Simulation summary

At the ωB97M-V/SMD//B3LYP-D4 level, the first transition state in the aqueous oxidation of the Al-P bond of Al(OH)2(H2O)-PH2 (a cluster model of AlP) by H2O2 (3 further explicit waters, etchant at 1 mol/L, multistep oxidation; at this point: H transfer) shows a Wiberg bond order between the central Al and the leaving P of 0.65, an IAO atomic charge at the Al centre of 1.40 e and a net atomic charge of the leaving P from IAO population analysis of -0.15 e.

According to r2SCAN meta-GGA, an In atom (bonded to 5 O; to 6 O without the defect; 2.40 Å from the defect) at an O vacancy (charge +2; the missing O was bonded to 2 In and 1 Ga; nearest metals Ga at 2.1 Å, In at 2.2 Å, In at 2.4 Å, Ga at 2.9 Å and Ga at 3.4 Å) in amorphous In-Ga oxide (In:Ga = 1:2) (remark: such values missed their lab check, which had only other elements; a learned potential made the glass) has a C_Q (e²qQ/h) of ¹¹⁵In of 217 MHz and an EFG tensor asymmetry of 0.73.

According to DD-PBE0 on r²SCAN geometries, an extra Ag atom in hydrogenated amorphous carbon (a-C:H) with 36% H (charge 0, mean over cells' lowest sites) (remark: not checked against measurements; the glass is a bond-switching model; charge or spin leaves the guest in some cells; an electronic state is unsure) has a solution energy relative to a free Ag atom of -0.07 eV.

According to transition-state theory with Eckart tunneling on PBE0-D3(BJ)//ωB97X-D3(BJ), the protonolysis reaction Al(CH3)2Cl(g) + PH3(g) → Al(CH3)2(PH2)(g) + HCl(g) (remark: the same calculation in ωB97M-V missed its lab check on rates) has a log10 k_HPL at 100 °C (k in cm³/molecule/s) of -26.2, a log10 k_HPL at 200 °C (k in cm³/molecule/s) of -23.4, a log10 k_HPL at 300 °C (k in cm³/molecule/s) of -21.5 and a log10 k_HPL at 400 °C (k in cm³/molecule/s) of -20.2.